| crystal | system | functional | remark | result |
|---|---|---|---|---|
| Ti substituting for Ni at the coincidence interface of Si-terminated NiSi2(111) with O-terminated α-quartz SiO2(0001) | most compressed Ni site substituted (one solute per 0.88 nm²), 7:4 commensurate cells, misorientation 19.1°, SiO₂ strains 2.4% and 2.4% | DFT (r2SCAN) | not checked against measurements; an idealized interface, with no sites tried inside the SiO2; the partner has distorted; the two sides sheared, so it depends on the coverage | segregation energy from its most stable form, off the lattice sites beside an empty Ni site, in bulk NiSi2 (negative if bound) -0.07 eV |
| Ti substituting for Ni at the Σ3 (111)[11̄0] symmetric tilt boundary in fluorite NiSi₂ | Γ = 1/0.88 atoms/nm² | DFT (r2SCAN) | not checked against measurements; a lower, rearranged form isn't counted; the solute relaxes over 1 Å off that site | segregation energy from its most stable form, off the lattice sites beside an empty Ni site, in bulk NiSi2 (negative if bound) (most stable site) -0.90 eV |